GaN, arsenic–lithium defect pair (AsN–LiGa), charge +1, spin 1/2, about C1 symmetry, nucleus: N with 1 Li at 1.89 Å and 3 Ga at 1.90 to 1.93 Å, 2.75 Å from the atom with the most spin by r2SCAN on HSE06 geometries (remark: a lower, rearranged state exists) -> ¹⁴N nuclear quadrupole coupling constant -1.14 MHz, net spin within the atom's Voronoi cell 0.163 electrons